According to r²SCAN+U, triclinic NaFe2F6 (space group P1, triclinic) has a formation energy per atom of -2.7 eV atom⁻¹.